Task: estimate the rev-vdW-DF2 result for the reaction Ru(EtCp)(dmpd)* → Ru(cyclo[C(CHCH3)CHCHCHCH])(dmpd)* + H* on Ru(0001) precovered with 10.1 H per nm² (1.59 nm² cell, dmpd: 2,4-dimethylpentadienyl) (remark: this method missed its lab check on clean surfaces' barriers; the search may have missed a lower arrangement of the layer; any barrier to entering the layer is left out).
Answer: transition-state energy referenced to the vapour-phase reactant -0.80 eV

Q: What does rev-vdW-DF2 give for CH$_3$OH* → CH$_2$OH* + H* on ethylbenzene-precovered Mo(110) (1.7 molecules/nm²) (1.75 nm² cell, PhEt: ethylbenzene) (remark: this method missed its lab check on clean surfaces' barriers; the search may have missed a lower arrangement of the layer; any barrier to entering the layer is left out)?
A: The transition-state energy referenced to the vapour-phase reactant is 0.00 eV.